With HSE06+BSE, we obtain for HfCl4 (I-42m) (on the lattice of TiCl4) a binding energy E_bind of the lowest momentum-direct exciton of 2.501 eV, an excitation energy of the lowest-lying bright excitonic state of 4.163 eV and a BSE refractive index at 589 nm of 1.810. With G0W0+BSE, we obtain for GeSi3O8 (Cmmm) a BSE refractive index at 589 nm of 1.775. With HSE, we obtain for RhCuTe4 (rhodium copper telluride) (P2/m) (P = 8 GPa) a theoretical energy band gap of 0.00 eV. Calculations on BaSrZn2SiSn (P3m1) with DFT-LDA yield an electronic DOS in a window of about ±0.2 eV centered on the Fermi energy of 0.280 states/eV per atom. Calculations on Mo2RuNi intermetallic (I4/mmm) with r²SCAN yield an electronic DOS in a window of about ±0.2 eV centered on the Fermi energy of 0.502 states/eV per atom, a mean Fermi speed of 6.639 10⁵ m/s, a free-carrier plasma energy averaged over all directions of 6.837 eV, an unscreened plasma energy in the basal plane of 7.221 eV, a c-axis Drude plasma frequency of 5.995 eV and a ρ × λ (directional average) of 7.795 10⁻¹⁶ Ω m². With r2SCAN+rVV10, we obtain for Cr2MoVN4 (P3m1) (+1.6% biaxial strain in the (0001) plane) an electronic DOS in a window of about ±0.2 eV centered on the Fermi energy of 0.528 states/eV per atom, an E_strain of 9.705 meV atom⁻¹ and a half-trace of the in-plane stress tensor (compression negative) of 10.99 GPa. Calculations on Ti4ZnInO2 (titanium zinc indium oxide) (P-6m2) (-2.4% isotropic strain within the (10-10) plane) with PET-OMAD-S (machine-learned potential) yield an E_strain of 12.14 meV atom⁻¹ and a half-trace of the in-plane stress tensor (compression negative) of -5.975 GPa. Calculations on Hg4MgSTe4 (Imm2) (ε_[001] = -3%, uniaxial) with MACE-MPA-0 (machine-learned potential) yield a cell volume per atom of 34.1 Å³/atom. With HSE, we obtain for Ni2YGeAs (I4mm) a formation energy per atom of -0.87 eV atom⁻¹. With r²SCAN, we obtain for Cd5S2SeTe2 (R3m) a theoretical density of 5.349 g/cm³, a mean nearest-neighbour distance of 2.647 angstrom, a unit-cell edge length a of 4.386 angstrom, a lattice constant c of 53.68 angstrom and a ⟨d_NN⟩ (Cd site, 4-fold coordination) of 2.691 angstrom. Calculations on ThTeF2 (Pmmn) with mBJ (remark: doubtful) yield a m_e* of 2.37 m_0. Calculations on ZrVSi (zirconium vanadium silicide) (P4/nmm) (using the NbVSi cell parameters) with r²SCAN yield an electronic DOS in a window of about ±0.2 eV centered on the Fermi energy of 0.423 states/eV per atom, a free-carrier plasma energy averaged over all directions of 4.013 eV, an unscreened plasma energy in the basal plane of 4.368 eV, a c-axis Drude plasma frequency of 3.188 eV, a ρ × λ (directional average) of 14.67 10⁻¹⁶ Ω m² and an in-plane ρ_0 × λ (⊥ c) of 12.49 10⁻¹⁶ Ω m². Calculations on quartz (silicon(IV) oxide) (P3221) (strained +6.75% in shear between [1-100] and [0001]) with r²SCAN yield an E_strain of 11.30 meV atom⁻¹ and a shear stress component of 4.355 GPa. With r²SCAN, we obtain for AgAlSnS4 (silver aluminum tin sulfide) (I-4) (+1.6% isotropic strain within the (001) plane) a cell volume per atom of 24.4 Å³/atom. Calculations on NaDyS2 (sodium dysprosium sulfide) (R-3m) with HSE yield an electronic DOS in a window of about ±0.2 eV centered on the Fermi energy of 0.677 states/eV per atom, a spin polarization near the Fermi level of -100 % and a max. atomic spin moment m_s of 4.910 Bohr magnetons. With HSE, we obtain for Ga5AlAs4Bi2 (P3m1) (remark: doubtful: it includes the strain energy of another functional's geometry) a formation energy per atom of -0.27 eV atom⁻¹. With r²SCAN, we obtain for MoRh2Zn intermetallic (I4/mmm) an electrical resistivity at 300 K of 23.2 micro-ohm cm. Calculations on B2GaAl2N5 (I-4m2) with TM yield a cell volume per atom of 8.6 Å³/atom. With rVV10, we obtain for ordered MoS0.25Te1.75 (P3m1) (ε_[0001] = -2%, uniaxial) an E_strain of 1.733 meV atom⁻¹ and a uniaxial tensile stress (negative in compression) of -1.143 GPa. Calculations on NiCu (Pm-3m) with PET-OMat-S (machine-learned potential) yield a formation energy per atom of 0.08 eV atom⁻¹. Calculations on Hg2Cd2Se3Te (R3m) with r²SCAN (remark: without LO-TO splitting) yield a maximum zone-center phonon frequency (no LO-TO splitting) of 189 cm⁻¹. Calculations on BaIr intermetallic (R-3m) (P = 8 GPa) with r2SCAN+D3(BJ) (remark: doubtful) yield a net spin moment of 0.00 μB/atom. Calculations on Ga4HgP4Se (R3m) (+1.5% isotropic strain within the (0001) plane) with HSE yield a min. optical phonon freq. at Γ (imag. as negative) of 28.55 cm⁻¹. Calculations on Al3GaAs3Sb (Cm) (-0.5% isotropic strain within the (100) plane) with GGA-PBEsol yield a min. optical phonon freq. at Γ (imag. as negative) of 52.92 cm⁻¹. With r²SCAN, we obtain for Li2MgHgF6 (R3) (+3% uniaxial strain along [0001]) a unit-cell edge length a of 5.197 angstrom, a lattice constant c of 14.46 angstrom, a theoretical density of 5.198 g/cm³, a mean nearest-neighbour distance of 1.961 angstrom, a minimum first-shell coordination distance d_min of Hg of 2.236 angstrom and a longest Hg bond length in the first coordination shell of 2.404 angstrom. With GGA-PBEsol, we obtain for Ni4Zn3Al intermetallic (I4/mmm) an electronic DOS in a window of about ±0.2 eV centered on the Fermi energy of 0.357 states/eV per atom, a G_H of 75.73 GPa, a Young's modulus (Voigt–Reuss–Hill average) of 198.2 GPa, a stiffness matrix element C11 of 256.6 GPa, a stiffness matrix element C12 of 108.3 GPa and a stiffness matrix element C13 of 154.1 GPa. With SG4, we obtain for ordered Zn2Ga0.5Al0.5 (Pmmm) a cell volume per atom of 15.1 Å³/atom. Calculations on LaPd5Al2 intermetallic (I4/mmm) with DFT-LDA (remark: doubtful: it includes the strain energy of another functional's geometry) yield a formation energy per atom of -0.88 eV atom⁻¹. Calculations on CoPt3 (C2/m) (+2.4% biaxial strain in the (001) plane) with HSE yield an electronic DOS in a window of about ±0.2 eV centered on the Fermi energy of 0.459 states/eV per atom, a spin polarization near the Fermi level of -37.72 %, a max. atomic spin moment m_s of 2.496 Bohr magnetons, an E_strain of 16.12 meV atom⁻¹ and a half-trace of the in-plane stress tensor (compression negative) of 7.066 GPa. Experiment gives unstrained CoPt3 (Cu3Au type, Pm-3m) an ordered moment of 1.64 μB (for Co, atomically ordered). With GGA-PBEsol, we obtain for lead disulfide (Pnnm) a min. optical phonon freq. at Γ (imag. as negative) of -48.65 cm⁻¹. Calculations on La2Ag2O5 (C2/m) (at 2 GPa) with r²SCAN yield a cell volume per atom of 14.9 Å³/atom. Calculations on Co3Si (P63/mmc) (-1.2% uniaxial strain along [0001]) with rVV10 yield a cell volume per atom of 10.5 Å³/atom.